{"compound": "matlockite PbFCl (100) surface", "system": "4.0 Å thick layer", "method": "HSE06@PBE", "valence band maximum below the vacuum level [eV]": 7.63}
{"compound": "monoclinic Al4GeO8 (001) surface", "space_group": "No. 12", "system": "22.8 Å thick layer", "method": "DFT-PBE", "valence band maximum below the vacuum level [eV]": 6.58}
{"compound": "GeSb2S2Te2", "system": "two-dimensional (2D) nanosheet", "method": "DFT-PBE", "remark": "doubtful", "valence band maximum below the vacuum level [eV]": 5.14}
{"compound": "LiH", "space_group": "Fm-3m", "system": "(001) surface, 4.0 Å film", "method": "PBEsol+D3(BJ)", "valence band maximum below the vacuum level [eV]": 3.77}
{"compound": "Sn2SSe3", "space_group": "Cm", "system": "sheet, 1 layer", "method": "TPSS", "remark": "doubtful", "valence band maximum below the vacuum level [eV]": 6.10}
{"compound": "trigonal ordered Sc0.5In0.5N (11-20) surface", "space_group": "No. 156", "system": "5.3 Å thick layer", "method": "DFT-PBEsol", "valence band maximum below the vacuum level [eV]": 4.43}
{"compound": "orthorhombic TiGeO4 (010) surface", "space_group": "No. 65", "system": "6.5 Å thick layer", "method": "DFT-PBE", "valence band maximum below the vacuum level [eV]": 7.83}
{"compound": "GaSb-I (110) surface", "system": "8.8 Å thick layer", "experimental value": "ionisation energy = 4.79 eV (single crystal, (110) face, 1x1 surface)", "method": "DFT-r2SCAN", "valence band maximum below the vacuum level [eV]": 4.74}
{"compound": "θ-Al2O3 (001) surface", "space_group": "No. 12", "system": "11.0 Å thick layer", "method": "HSE06@PBE", "valence band maximum below the vacuum level [eV]": 7.92}
{"compound": "orthorhombic CdSb2 (100) surface", "space_group": "No. 33", "system": "22.7 Å thick layer", "method": "PBE+D3(BJ)", "valence band maximum below the vacuum level [eV]": 4.31}
{"compound": "tetragonal ordered In0.6Ga0.4P (100) surface", "space_group": "No. 119", "system": "8.2 Å thick layer", "method": "PBE+D3", "valence band maximum below the vacuum level [eV]": 5.27}
{"compound": "monoclinic Hf2N2O (001) surface", "space_group": "No. 15", "system": "7.2 Å thick layer", "method": "DFT-PBEsol", "valence band maximum below the vacuum level [eV]": 7.13}
{"compound": "rhombohedral Hg2AsI (11-20) surface", "space_group": "No. 160", "system": "4.4 Å thick layer", "method": "DFT (LDA)", "valence band maximum below the vacuum level [eV]": 5.81}
{"compound": "rhombohedral ordered In0.8Al0.2P0.6Sb0.4 (11-20) surface", "space_group": "No. 160", "system": "8.6 Å thick layer", "method": "PBE0", "valence band maximum below the vacuum level [eV]": 5.68}
{"compound": "monoclinic B4N3P (010) surface", "space_group": "No. 8", "system": "6.8 Å thick layer", "method": "DFT-PBEsol", "valence band maximum below the vacuum level [eV]": 5.63}
{"compound": "ZnSiN2", "space_group": "P3m1", "system": "(11-20) surface, 7.7 Å film", "method": "HSE06@PBE", "valence band maximum below the vacuum level [eV]": 6.20}
{"compound": "In2Ga4Se3S3", "system": "two-dimensional (2D) nanosheet", "method": "RPBE", "remark": "doubtful", "valence band maximum below the vacuum level [eV]": 5.88}
{"compound": "rhombohedral ordered AlAs0.5Sb0.5 (11-20) surface", "space_group": "No. 160", "system": "12.7 Å thick layer", "method": "DFT-HSE06", "valence band maximum below the vacuum level [eV]": 5.38}
{"compound": "GaAl2As3", "space_group": "Imm2", "system": "(100) surface, 6.1 Å film", "method": "DFT-PBE", "valence band maximum below the vacuum level [eV]": 5.25}
{"compound": "GeSc2Se2Te2", "space_group": "Imm2", "system": "(100) surface, 8.4 Å film", "method": "DFT-PBEsol", "valence band maximum below the vacuum level [eV]": 4.55}
{"compound": "monoclinic Ge3SSeTe (010) surface", "space_group": "No. 8", "system": "10.0 Å thick layer", "method": "MS2", "valence band maximum below the vacuum level [eV]": 5.09}
{"compound": "PbSnO2", "space_group": "R3m", "system": "(11-20) surface, 5.7 Å film", "method": "DFT (LDA)", "valence band maximum below the vacuum level [eV]": 4.65}
{"compound": "orthorhombic ordered In0.5Ga0.5As0.5Sb0.5 (100) surface", "space_group": "No. 25", "system": "10.9 Å thick layer", "method": "DFT-PBE", "valence band maximum below the vacuum level [eV]": 4.54}
{"compound": "trigonal ordered InAs0.5Sb0.5 (11-20) surface", "space_group": "No. 156", "system": "6.8 Å thick layer", "method": "DFT-HSE06", "valence band maximum below the vacuum level [eV]": 5.37}